Simulation summary

Formula & Symmetry & Case & Method & Result & measured \\
\hline
tetragonal AlCd2Rh4Ti & P4/mmm & - & DFT-r2SCAN & average DOS within approximately ±0.4 eV of the Fermi level 0.276 states/eV per atom & - \\
cubic CoNbSi & F-43m & - & N12-SX & calculated energy gap 1.71 eV & - \\
NaLiTi2S4 & P2/m & 1 + 1 superlattice & HISS & average DOS within approximately ±0.4 eV of the Fermi level 0.383 states/eV per atom & - \\
rhombohedral WNbB4 & R3m & (1,1) superlattice & PBEsol+DMFT & largest lasting magnetic moment of any d shell in the paramagnetic regime 0.000 μ_B; largest instantaneous d-shell magnetic moment 1.677 μ_B; quasiparticle mass enhancement 1.030 & - \\
LaFI2 & - & free-standing 2D crystal, bilayer, parallel stacking, I over I & HSE06+D3 & calculated energy gap 3.77 eV & - \\
L12 Ni3Ge & Pm-3m & - & RPA@r²SCAN & heat of formation -0.26 eV atom⁻¹ & formation enthalpy -117 kJ/mol \\
rhombohedral TiZrSe2H2Br2 & R3m & (1,1) superlattice & HSE06+D3 & calculated density 5.298 g/cm^3; ⟨dNN⟩ 2.336 Å; a 3.477 Å; lattice constant c 41.20 Å; Ti–neighbour distance averaged over the 3 closest atoms 2.008 Å; Zr–neighbour distance averaged over the 3 closest atoms 2.009 Å & - \\
tetragonal FeNb2 & I4/mcm & - & LAK & average DOS within approximately ±0.4 eV of the Fermi level 1.051 states/eV per atom & - \\